r²SCAN-D4/SMD//B3LYP-D4 run on aqueous reaction of the OH⁻ ion with HfF3-NH2 (a model cluster for the oxidised surface of hafnium nitride) that breaks the Hf–N bond, 3 further explicit waters, etchant at 1 mol/L, hydrolysis (remark: this method missed its lab check; the change with temperature is unreliable; the metal has fewer neighbors than in many solids, so may react far more easily than its film; the metal may hold too few waters; ωB97M-V's barriers on metals are below measured ones) finished: log10 of the Eyring rate per bond in s⁻¹ (80 °C, 1 mol/L of etchant) = 5.6
PBE0-D3(BJ)/SMD//B3LYP-D4 run on aqueous-phase Si–N bond cleavage by H2O in the silicon nitride model cluster Si(NH2)3-NH2, 4 further explicit waters, in pure water, associative path (remark: this method missed its lab check; the change with temperature is unreliable; ωB97M-V's Si-N barriers are far below those from measured etch rates) finished: log10 of the Eyring rate per bond in s⁻¹ (80 °C, in pure water) = 1.0, log10 of the Eyring rate per bond in s⁻¹ (160 °C, in pure water) = 1.5